Simulation summary

* P-doped 3C-SiC (F-43m) with 3.7% of the C sites substituted (1.8×10²¹ cm⁻³), neutral dopants arranged periodically, fixed undoped r2SCAN cell, without spin-orbit interaction: HSE06 on r2SCAN geometries (remark: this method missed its lab check) Drude effective mass of the dopant-free host with as many conduction electrons, modelled with rigid bands 0.371 m_0, unscreened ħω_p (undoped host, rigid bands, same electron concentration) 2.58 eV